Simulation summary

LDA predicts that D022 vanadium trialuminide has a density of states within about 0.2 eV of the Fermi energy of 0.257 states/eV per atom and a mean magnitude of the group velocity on the Fermi surface of 1.979 10⁵ m/s.
LDA (VWN) predicts that the (001) ZrTi4N5 surface in I4/m (8.7 Å film) has a density of states within about 0.2 eV of the Fermi energy of 0.471 states/eV per atom.
r2SCAN gives ZrTiFe2H2 in Amm2 (remark: doubtful) a density of states within about 0.2 eV of the Fermi energy of 0.570 states/eV per atom, a spin polarization around the Fermi energy of -39.74 % and a highest spin moment of any atom of 1.821 Bohr magnetons.
LDA predicts that Ag2Ni3Sn2 in Cm has a density of states within about 0.2 eV of the Fermi energy of 0.634 states/eV per atom.
WC predicts that silver indium diselenide (AgInSe2) in P4/nmm has a density of states within about 0.2 eV of the Fermi energy of 0.287 states/eV per atom.
revPBE predicts that the (110) CoCu2 surface in I4/mmm (6.9 Å film) has a density of states within about 0.2 eV of the Fermi energy of 0.816 states/eV per atom, a spin polarization around the Fermi energy of -69.48 % and a highest spin moment of any atom of 1.812 Bohr magnetons.
PBE gives a (110)-oriented film of titanium dihydride (TiH2) (about 8 Å thick) a density of states within about 0.2 eV of the Fermi energy of 0.515 states/eV per atom.
optB88-vdW gives alpha-zirconium monosilicide in Pnma a density of states within about 0.2 eV of the Fermi energy of 0.254 states/eV per atom.